{"formula": "amorphous phase of In-Ga-Zn-O with 1:1:4 cation stoichiometry", "case": "O atom (neighbours Ga at 1.82 Å (which has 4 O), Ga at 1.87 Å (4 O), Zn at 2.02 Å (5 O)), lower-energy rearrangement of defect-free quenched sample 2, with a broadening of 1 eV, photon energies calibrated to the peak measured for ZnO", "xc": "LAK with a full core hole on r2SCAN geometries", "remark": "such values missed their lab check; a learned potential made the glass", "onset of the O K-edge absorption (where the cross-section reaches 0.25 Mb) [eV]": 532.16, "centroid of the O K-edge absorption (over 528 to 548 eV) [eV]": 538.81, "peak energy of the O K-edge absorption (1st of 3 peaks) [eV]": 535.0, "peak energy of the O K-edge absorption (2nd of 3 peaks) [eV]": 537.7, "peak energy of the O K-edge absorption (3rd of 3 peaks) [eV]": 544.0}